amorphous phase of In-Ga-Zn-O with 1:4:1 cation stoichiometry, Zn atom (with a share of the trapped electrons; neighbours O at 2.00, 2.00, 2.23 and 2.39 Å; nearest metal Ga at 2.33 Å; 2.39 Å from the defect) at interstitial H (charge -1; as a hydroxyl; nearest metals Zn at 2.4 Å, Ga at 2.5 Å, Zn at 2.6 Å, Ga at 2.6 Å and In at 3.1 Å); HSE06 on r²SCAN geometries (remark: such values missed their lab check; a learned potential made the glass; metals trap two of the electrons, and in HSE06 such forms are almost never as stable as charge +1; includes a lasting rearrangement of the glass); ⁶⁷Zn C_Q 21.2 MHz; electric field gradient asymmetry parameter 0.67
amorphous In-Zn-O with In:Zn = 1:2, Zn atom (neighbours O at 1.93, 1.97, 1.98 and 2.13 Å; nearest metal Zn at 2.78 Å; 2.7 Å from the defect) at interstitial H (charge +1; as a hydroxyl; nearest metals Zn at 2.5 Å, Zn at 2.5 Å, Zn at 2.7 Å, Zn at 2.7 Å and In at 2.8 Å); r2SCAN meta-GGA (remark: such values missed their lab check; a learned potential made the glass); ⁶⁷Zn C_Q 22.7 MHz; electric field gradient asymmetry parameter 0.63
amorphous Ga-Zn-O with Ga:Zn = 2:1, Zn atom (bonded to 4 O; 3.91 Å from the defect) at an O vacancy holding one H (charge +1; as H on metal; the missing O was bonded to 2 Ga and 1 Zn; nearest metals Ga at 2.1 Å, Zn at 2.4 Å, Ga at 2.5 Å, Ga at 2.6 Å and Zn at 3.2 Å); HSE06 on r²SCAN geometries (remark: such values missed their lab check; a learned potential made the glass); ⁶⁷Zn C_Q 23.8 MHz
amorphous phase of In-Ga-Zn-O with 1:1:2 cation stoichiometry, Zn atom (bonded to 4 O at 1.89 to 2.00 Å), quenched structure 8, no defects; LAK on r²SCAN geometries (remark: such values missed their lab check; a learned potential made the glass); ⁶⁷Zn C_Q -18.1 MHz
InGaZnO4 (amorphous, quench rate = 270 K/ps), Zn atom (bonded to 4 O; to 3 O without the defect; 3.04 Å from the defect) at an O vacancy with one H 3.0 Å away (charge -1; as H on metal; the missing O was bonded to 1 In, 1 Ga and 1 Zn; the metals nearest to the vacant site are Zn at 1.6 Å, In at 2.0 Å, Ga at 2.5 Å, Zn at 3.1 Å and Zn at 3.5 Å); LAK on r²SCAN geometries (remark: such values missed their lab check; a learned potential made the glass; it may ionize in a larger cell; metals trap two of the electrons, and in HSE06 such forms are almost never as stable as charge +1; includes a lasting rearrangement of the glass); ⁶⁷Zn C_Q 15.6 MHz
amorphous phase of In-Ga-Zn-O with 3:1:2 cation stoichiometry, Zn atom (with a share of the trapped electrons; neighbours O at 1.90, 2.08 and 2.35 Å; nearest metal Ga at 2.42 Å; 2.07 Å from the defect) at an O vacancy holding one H (charge -1; as H on metal; the missing O was bonded to 1 In, 1 Ga and 2 Zn; nearest metals Ga at 2.0 Å, Zn at 2.1 Å, Zn at 2.1 Å, In at 2.5 Å and Ga at 3.3 Å); r2SCAN meta-GGA (remark: such values missed their lab check; a learned potential made the glass; it may ionize in a larger cell; metals trap two of the electrons, and in HSE06 such forms are almost never as stable as charge +1; the sign means little, as η is near 1); ⁶⁷Zn C_Q 32.9 MHz; electric field gradient asymmetry parameter 0.93
amorphous Ga-Zn oxide (Ga:Zn = 1:2), Zn atom (bonded to 4 O at 1.84 to 2.14 Å), defect-free, quenched sample 7; r²SCAN with semicore states (remark: such values missed their lab check; a learned potential made the glass; the sign means little, as η is near 1); ⁶⁷Zn C_Q 27.1 MHz
amorphous phase of In-Ga-Zn-O with 1:1:4 cation stoichiometry, Zn atom (bonded to 4 O at 1.89 to 2.14 Å), quenched structure 5, no defects; LAK on r²SCAN geometries (remark: such values missed their lab check; a learned potential made the glass); ⁶⁷Zn C_Q -29.4 MHz